derived from displacements and Berry phases for the dielectric response (r²SCAN) predicts that YTiRuO6 (yttrium titanium ruthenium oxide) (Pmn2_1, No. 31) has a lowest polar vibration of 98 cm⁻¹.

derived from displacements and Berry phases for the dielectric response (r²SCAN+U) predicts that CoSnTa2O8 (cobalt tin tantalum oxide) (Cmmm, No. 65) has a lowest polar vibration of 75 cm⁻¹.

derived from displacements and Berry phases for the dielectric response (r²SCAN+U+rVV10) predicts that Ba2CuF6 (barium copper fluoride) (Cmce, No. 64) has a lowest polar vibration of 75 cm⁻¹.

derived from displacements and Berry phases for the dielectric response (r²SCAN+U) predicts that CaFeSbO5 (C2/c, No. 15) has a lowest polar vibration of 83 cm⁻¹.

derived from displacements and Berry phases for the dielectric response (r²SCAN+U) predicts that Na10Cu5Ti4GeO20 (C2/m, No. 12) has a lowest polar vibration of 125 cm⁻¹.

derived from displacements and Berry phases for the dielectric response (r²SCAN+U) gives triclinic iron vanadate (P-1, No. 2) a lowest polar vibration of 166 cm⁻¹.

derived from displacements and Berry phases for the dielectric response (r²SCAN+U) gives Cr2Ti3GeO11 (P-1) a lowest polar vibration of 129 cm⁻¹.

derived from displacements and Berry phases for the dielectric response (r²SCAN+rVV10) predicts that LaO(O2) (Cmcm, No. 63) has a lowest polar vibration of 127 cm⁻¹.